Calculated properties

crystal  symmetry  system  theory  remark  result
tetragonal CuTl₅ intermetallic  P4/mmm  -  DFT (LDA)  -  density of states within about 0.2 eV of the Fermi level 0.517 states/eV per atom
orthorhombic Al₂ScBP₄  Imm2  -  DFT-r2SCAN  -  density of states within about 0.2 eV of the Fermi level 0.226 states/eV per atom
hexagonal Sc₃Pd₂Al₄ intermetallic  P6̄  -  DFT-r2SCAN  -  density of states within about 0.2 eV of the Fermi level 0.344 states/eV per atom
orthorhombic palladium sulfide Pd₃S  Cmcm  -  HISS  -  density of states within about 0.2 eV of the Fermi level 0.163 states/eV per atom
monoclinic Hf₃ZrSi₃Ge  Pm  in the unit cell of ZrTi₃Si₃Ge  revTPSS  -  density of states within about 0.2 eV of the Fermi level 0.247 states/eV per atom
orthorhombic iron lanthanum oxide Fe₂LaO  Imma  -  DFT-PBEsol  -  density of states within about 0.2 eV of the Fermi level 0.570 states/eV per atom; spin polarisation near the Fermi level -35.32 %; largest spin moment on one atom 0.916 μB
rhombohedral Ga₄BN₄As  R3m  -  rev-vdW-DF2  -  density of states within about 0.2 eV of the Fermi level 0.117 states/eV per atom
B19 IrW  -  -  DFT (LDA)  -  density of states within about 0.2 eV of the Fermi level 0.623 states/eV per atom; mean Fermi velocity 5.497 10⁵ m/s
tetragonal Al₅N₃Sb₂  I4/mmm  -  DFT-PBEsol  doubtful  density of states within about 0.2 eV of the Fermi level 0.383 states/eV per atom
Ti2Ta3V3  Immm  at 20 GPa  DFT-PBEsol  -  density of states within about 0.2 eV of the Fermi level 1.491 states/eV per atom
Mo3W3Si2  R32  +1% biaxial strain in the (0001) plane  LAK  -  density of states within about 0.2 eV of the Fermi level 0.429 states/eV per atom
tetragonal Ru₃CoAl₄ intermetallic  I4/mmm  -  revTPSS  -  density of states within about 0.2 eV of the Fermi level 0.642 states/eV per atom
Sc2MoS  R-3m  -  DFT (LDA)  -  density of states within about 0.2 eV of the Fermi level 1.201 states/eV per atom; mean Fermi velocity 2.231 10⁵ m/s; largest spin moment on one atom 0.000 μB
Ta3W  Immm  -  DFT-HSE06  -  density of states within about 0.2 eV of the Fermi level 0.737 states/eV per atom; mean Fermi velocity 5.831 10⁵ m/s
monoclinic TlWOCl₄  C2/m  -  rev-vdW-DF2  doubtful: a missing or small moment may come from starting with too little spin, or none  density of states within about 0.2 eV of the Fermi level 0.856 states/eV per atom
BaTiAs2  P63/mmc  -  DFT-r2SCAN  -  density of states within about 0.2 eV of the Fermi level 0.237 states/eV per atom
monoclinic RuCo₂Ni intermetallic  Cm  +1.5% [100]/[010] shear strain  DFT-PBEsol  -  density of states within about 0.2 eV of the Fermi level 1.466 states/eV per atom; mean Fermi velocity 2.411 10⁵ m/s; spin polarisation near the Fermi level -7.32 %; largest spin moment on one atom 1.276 μB; energy relative to the unstrained cell 0.815 meV/atom; shear stress 1.575 GPa
orthorhombic Ti₃SiB  Cmcm  in the unit cell of Ti₃SiC  DFT-r2SCAN  -  density of states within about 0.2 eV of the Fermi level 0.611 states/eV per atom; shear modulus (Hill average) 103.8 GPa; Young's modulus (Hill average) 262.1 GPa; Poisson's ratio (Hill average) 0.262; longitudinal speed of sound in a polycrystal 8.477 km/s; transverse speed of sound in a polycrystal 4.812 km/s
rammelsbergite (nickel diarsenide)  Pnnm  -  DFT-r2SCAN  -  density of states within about 0.2 eV of the Fermi level 0.376 states/eV per atom
Fe7Ga  I4/mmm  -  TPSS  -  density of states within about 0.2 eV of the Fermi level 0.610 states/eV per atom; spin polarisation near the Fermi level -16.62 %; largest spin moment on one atom 2.415 μB
orthorhombic vanadium boride V₃B₄  Immm  +4.5% [001]/[010] shear strain  DFT-r2SCAN  -  density of states within about 0.2 eV of the Fermi level 0.388 states/eV per atom; energy relative to the unstrained cell 12.71 meV/atom; shear stress 10.68 GPa
cubic Sc₃Ga intermetallic  Pm3̄m  -  WC+SOC  -  density of states within about 0.2 eV of the Fermi level 1.545 states/eV per atom; mean Fermi velocity 2.022 10⁵ m/s
tetragonal ZrTaRu₂ intermetallic  P4/mmm  +2.4% strain applied along the [100] axis  r2SCAN+D3(BJ)-ATM  -  density of states within about 0.2 eV of the Fermi level 0.855 states/eV per atom; mean Fermi velocity 3.175 10⁵ m/s; uniaxial stress, positive in tension 2.797 GPa
tetragonal CaAu₄Bi₄ intermetallic  I4/m  -  DFT-HSE06  -  density of states within about 0.2 eV of the Fermi level 0.288 states/eV per atom
orthorhombic zirconium vanadium carbide ZrV₂C₂  Immm  in the unit cell of ZrNb₂C₂  rev-vdW-DF2  -  density of states within about 0.2 eV of the Fermi level 0.481 states/eV per atom
tetragonal Nb₂Ni intermetallic  P4/nmm  -  DFT-PBEsol  -  density of states within about 0.2 eV of the Fermi level 0.966 states/eV per atom
hexagonal lutetium gold silicide LuAuSi  P6̄m2  +1.5% strain applied along the [0001] axis  DFT-HSE06  -  density of states within about 0.2 eV of the Fermi level 0.194 states/eV per atom
tetragonal barium osmium phosphide Ba₂OsP₂  I4/mmm  under an applied pressure of 2 GPa  DFT-PBEsol  doubtful: the average over energy may be far from the value at the Fermi level itself, and can even change the other way  density of states within about 0.2 eV of the Fermi level 0.470 states/eV per atom; spin polarisation near the Fermi level -32.04 %
Sr2W2N5  C2/m  -  DFT-PBEsol  -  density of states within about 0.2 eV of the Fermi level 0.181 states/eV per atom
rhombohedral indium bismuth sulfide InBiS₂  R3̄m  +2.4% (0001) biaxial strain, out-of-plane dimension fixed  DFT-HSE06  -  density of states within about 0.2 eV of the Fermi level 0.127 states/eV per atom
cubic barium platinum nickel sulfide Ba₂PtNiS₆  Fm3̄m  under an applied pressure of 2 GPa  DFT-HSE06  -  density of states within about 0.2 eV of the Fermi level 0.649 states/eV per atom
NbW  Amm2  +1.6% uniaxial strain along [001], other dimensions held  DFT-PBEsol  -  density of states within about 0.2 eV of the Fermi level 0.630 states/eV per atom; energy relative to the unstrained cell 3.921 meV/atom; uniaxial stress, positive in tension 5.158 GPa